DFT-r2SCAN predicts that Cr at the Σ13 (314̄0)[0001] symmetric tilt grain boundary in hcp Ru (substitutional at the most open Ru site, one solute per 0.83 nm²) (remark: this method missed its lab check) has a solute binding energy relative to a substitutional site in bulk Ru, negative if bound of -0.31 eV.
DFT-PBEsol gives Ge at the coincidence interface of Ru(0001) with N-terminated TiN(111) (one solute atom per 1.01 nm², matched at 16:13 surface cells, rotated by 13.9°, TiN strained by 0.3% and 0.3%) (remark: not checked against measurements; an idealized interface, with no sites tried inside the TiN) a lowest segregation energy, referenced to a substitutional site in bulk Ru (negative values favour segregation) of -0.35 eV.
DFT-r2SCAN predicts that Mg segregated to the coincidence interface between Ru(0001) and N-terminated TaN(0001) in the WC structure (substitution at the most compressed Ru site, coverage one solute per 1.01 nm², 16 and 13 surface cells matched, relative rotation 13.9°, TaN strained 2.2% and 2.2%) (remark: not checked against measurements; an idealized interface, with no sites tried inside the TaN) has a solute binding energy relative to a substitutional site in bulk Ru, negative if bound of -1.88 eV.
DFT-r2SCAN gives P at the coincidence interface of Ru(0001) with N-terminated wurtzite AlN(000-1) (substituting on the most compressed Ru site, one solute atom per 0.76 nm², matched at 4:3 surface cells, rotated by 30°, AlN strained by 0.5% and 0.5%) (remark: not checked against measurements; an idealized interface, with no sites tried inside the AlN) a solute binding energy relative to a substitutional site in bulk Ru, negative if bound of 0.07 eV.
r²SCAN+rVV10 gives Si at the coincidence interface between Ru(0001) and bilayer graphene (substituting for Ru 3.3 Å from the interface plane, one solute atom per 0.82 nm², matched at 13:16 surface cells, rotated by 13.9°, graphene strained by -1% and -1%) (remark: not checked against measurements; an idealized interface, with no sites tried inside the graphene) a solute binding energy relative to a substitutional site in bulk Ru, negative if bound of -0.15 eV.